First-principles data

At the LDA level, AlScO3 [#148] (remark: doubtful) shows a reciprocal of the direction-averaged inverse hole effective mass of 2.286 m₀.
At the PBEsol level, NbLa3O7 [#63] shows a reciprocal of the direction-averaged inverse hole effective mass of 2.102 m₀.